Calculations on lutetium iron oxide (Lu4Fe3O12) [C2/m] with r2SCAN yield a maximum local magnetic moment of 3.96 μB, a saturation magnetization of 0.00 T and an energy by which FM order is favored over the best competing order of -15 meV per magnetic atom. With r²SCAN+U, we obtain for Cl2CrF2Li [P-42_1m] a maximum local magnetic moment of 2.44 μB, a saturation magnetization of 0.00 T and an energy by which FM order is favored over the best competing order of -24 meV per magnetic atom. With r2SCAN, we obtain for Fe5Sn3 [Cmcm] a maximum local magnetic moment of 2.78 μB, a saturation magnetization of 1.15 T, an absolute spin polarisation at the Fermi level of 26 % and an energy by which FM order is favored over the best competing order of 61 meV per magnetic atom. Experiment gives Fe5Sn3 (B8_2, P63/mmc) an ordered moment of 2.1 μB (for Fe, 77 K). Calculations on NbNi8 intermetallic [I4/mmm] with r2SCAN yield a maximum local magnetic moment of 0.44 μB, a saturation magnetization of 0.29 T, an absolute spin polarisation at the Fermi level of 68 % and an energy by which FM order is favored over the best competing order of 11 meV per magnetic atom. With r²SCAN+U, we obtain for thallium manganese fluoride (Tl2Mn3F12) [R-3m] (remark: the magnetic order is undecided) a maximum local magnetic moment of 4.11 μB, a saturation magnetization of 0.50 T and an energy by which FM order is favored over the best competing order of 0.0 meV per magnetic atom. With r2SCAN, we obtain for calcium plutonium oxide (CaPu2O6) [C2/c] a maximum local magnetic moment of 2.85 μB, a saturation magnetization of 0.61 T and an energy by which FM order is favored over the best competing order of 7 meV per magnetic atom. With r²SCAN+U, we obtain for CeO4P [C2/m] (remark: the magnetic order is undecided) a maximum local magnetic moment of 0.96 μB, a saturation magnetization of 0.00 T and an energy by which FM order is favored over the best competing order of 0.0 meV per magnetic atom. With r²SCAN+U, we obtain for CoCrO5P [Pnma] a maximum local magnetic moment of 2.60 μB, a saturation magnetization of 0.00 T and an energy by which FM order is favored over the best competing order of -23 meV per magnetic atom. Calculations on potassium iron iridium oxide (KFeIr2O8) [P2/c] with r²SCAN+U yield a maximum local magnetic moment of 3.89 μB, a saturation magnetization of 0.00 T and an energy by which FM order is favored over the best competing order of -31 meV per magnetic atom. Calculations on VMo3O6 [R-3] with r²SCAN+U yield a maximum local magnetic moment of 1.71 μB, a saturation magnetization of 0.00 T and an energy by which FM order is favored over the best competing order of -182 meV per magnetic atom. Calculations on gallium tungsten chloride (GaWCl6) [P2_1/m] with r²SCAN+U+rVV10 yield a maximum local magnetic moment of 1.89 μB, a saturation magnetization of 0.00 T and an energy by which FM order is favored over the best competing order of -48 meV per magnetic atom. With r2SCAN, we obtain for rubidium titanium selenide (RbTiSe2) [R-3m] a maximum local magnetic moment of 0.86 μB, a saturation magnetization of 0.00 T, an absolute spin polarisation at the Fermi level of 0.0 % and an energy by which FM order is favored over the best competing order of -14 meV per magnetic atom. With r²SCAN+U, we obtain for CaClFeO2 [P2_1/m] a maximum local magnetic moment of 3.96 μB, a saturation magnetization of 0.00 T and an energy by which FM order is favored over the best competing order of -2 meV per magnetic atom. Calculations on cesium palladium fluoride (CsPdF4) [P4/mbm] with r2SCAN yield a maximum local magnetic moment of 0.44 μB, a saturation magnetization of 0.00 T and an energy by which FM order is favored over the best competing order of -28 meV per magnetic atom. Calculations on potassium chromium fluoride (KCr2F6) [P2_1/c] with HSE06 yield a maximum local magnetic moment of 3.11 μB, a saturation magnetization of 0.00 T and an energy by which FM order is favored over the best competing order of -4 meV per magnetic atom. Calculations on Fe7NiRh intermetallic [R3] with r2SCAN yield a maximum local magnetic moment of 2.93 μB, a saturation magnetization of 2.31 T, an absolute spin polarisation at the Fermi level of 52 % and an energy by which FM order is favored over the best competing order of 178 meV per magnetic atom.